When As<sub>3</sub>Ca<sub>2</sub>Ni<sub>4</sub>P [P-4m2] is calculated with r²SCAN, the nearest-neighbour bond length d(Ni–As) is 2.31 Å, the nearest-neighbour bond length d(Ni–P) is 2.31 Å and the nearest-neighbour bond length d(Ca–As) is 3.10 Å. When C<sub>4</sub>Nb<sub>3</sub>Zr [R-3m] is calculated with r²SCAN, the imaginary dielectric function ε<sub>2</sub> (interband only) at 0.5 eV is 94, the imaginary dielectric function ε<sub>2</sub> (interband only) at 0.75 eV is 28, the imaginary dielectric function ε<sub>2</sub> (interband only) at 1 eV is 17, the imaginary dielectric function ε<sub>2</sub> (interband only) at 1.25 eV is 14, the imaginary dielectric function ε<sub>2</sub> (interband only) at 1.5 eV is 12 and the imaginary dielectric function ε<sub>2</sub> (interband only) at 2 eV is 8.5. When LaPdScSe<sub>3</sub> [P2<sub>1</sub>/m] is calculated with r²SCAN, the reflectivity (450 nm) is 37 %, the reflectivity (550 nm) is 38 %, the reflectivity (633 nm) is 38 % and the reflectivity (650 nm) is 38 %. We ran r²SCAN on MgSn [Amm2] and found that its imaginary dielectric function ε<sub>2</sub> (interband only) at 3 eV is 11 and its imaginary dielectric function ε<sub>2</sub> (interband only) at 5 eV is 2.2. We ran r²SCAN on AsHf<sub>6</sub>Sn<sub>2</sub> [P-62m] and found that its D(E<sub>F</sub>) with spin-orbit interaction is 0.31 per eV per atom. When Ba<sub>4</sub>BiO<sub>8</sub>Sb [Cmmm] is calculated with r²SCAN, the Sb 5s electron count per atom (filled states) is 0.7, the DOS-weighted average of E − E<sub>VBM</sub> over occupied Sb 5s states is -8.89 eV, the Sb 5p electron count per atom (filled states) is 1.0, the DOS-weighted average of E − E<sub>VBM</sub> over occupied Sb 5p states is -5.53 eV, the O 2p electron count per atom (filled states) is 5.2 and the DOS-weighted average of E − E<sub>VBM</sub> over occupied O 2p states is -2.97 eV. When garnet-type Ga<sub>3</sub>La<sub>3</sub>O<sub>12</sub>Sc<sub>2</sub> is calculated with r²SCAN+SOC, the valence-band spin splitting Δ<sub>v</sub> is 0.00 meV, the valence-band spin-splitting coefficient α is 0.00 eV Å, the spin splitting Δ<sub>CB</sub> is 0.00 meV and the coefficient α of the linear-in-k spin splitting in the conduction band is 0.00 eV Å. When KO<sub>2</sub>PaS [P4mm] is calculated with r²SCAN shifted to the HSE06 gap+SOC, the photon energy at which the direct absorption coefficient reaches 1 μm⁻¹ is 3.65 eV, the calculated absorption edge offset above E<sub>g</sub> is 0.40 eV, the photon energy at which the direct absorption coefficient reaches 10 μm⁻¹ is 3.85 eV, the linear absorption coefficient (direct transitions, 589 nm) is 0.00 per μm and the theoretical maximum power conversion efficiency of a 0.5 μm thick solar cell from direct absorption is 0.6 %. We ran r²SCAN on CaO<sub>8</sub>S<sub>2</sub>Zn [C2/m] and found that its valence-band separation E<sub>v1</sub> − E<sub>v2</sub> is 0.07 eV. We ran r²SCAN on Au<sub>4</sub>Ca<sub>5</sub>Zn [P4/mmm] and found that its enthalpy of formation is -0.7 eV per atom. When Cl<sub>8</sub>Ga<sub>2</sub>Tl [C2/m] is calculated with r²SCAN+rVV10, the energy above the ground-state hull is 53 meV per atom, the cohesive energy E<sub>c</sub> is 2.97 eV per atom, the ρ is 3.39 g/cc and the formation energy with SOC is -1.233 eV per atom. We ran r²SCAN+rVV10 shifted to the HSE06 gap on Br<sub>6</sub>KSnY [P-31c] and found that its n(E ⊥ c) at 589 nm is 2.02 and its n<sub>c</sub>(589 nm) is 1.94.